Computed values

## Rb2Sn2AsBi (P3m1)
HSE12s results
theoretical bandgap: 0.36 eV